First-principles data

When perovskite KCuF3 (space group I4/mcm) is calculated with HSE06, the calculated minimum direct band gap is 4.47 eV.

When C4H22Cl3NdO10 (space group P-1) is calculated with r2SCAN+rVV10 (remark: 4f levels left out), the calculated minimum direct band gap is 5.77 eV.

We ran HSE06 on Ba2TeS (space group P4/mmm) and found that its calculated minimum direct band gap is 2.50 eV, its bandgap calculated with spin–orbit coupling (SOC) is 2.22 eV and its calculated SOC-corrected minimum direct gap is 2.22 eV.

We ran HSE06 on Ca2BeN2 (space group I4/mmm) and found that its calculated minimum direct band gap is 2.08 eV and its bandgap calculated with spin–orbit coupling (SOC) is 1.99 eV.

We ran HSE06 on AmOI (space group P4/nmm) and found that its calculated minimum direct band gap is 2.15 eV.

When V6O5F19 (space group P1) is calculated with HSE06, the calculated minimum direct band gap is 3.57 eV.

When C12H8B2I2 (space group C2/m) is calculated with r2SCAN+rVV10, the calculated minimum direct band gap is 1.92 eV and the bandgap calculated with spin–orbit coupling (SOC) is 1.66 eV.

When NaOsCl6 (space group P42/m) is calculated with HSE06, the calculated minimum direct band gap is 2.29 eV.